Q: What does HSE06 on r2SCAN geometries give for an O atom (bonded to 1 In and 3 Zn; 3.05 Å from the defect) at an O vacancy (charge +2; the missing O was bonded to 1 In and 3 Zn; nearest metals Zn at 2.2 Å, Zn at 2.4 Å, Zn at 2.4 Å, In at 2.6 Å and Zn at 3.1 Å) in amorphous InZnO_x (In/Zn = 1/3) (remark: such values missed their lab check; a learned potential made the glass)?
A: The ¹⁷O quadrupole coupling constant (C_Q) is 3.12 MHz.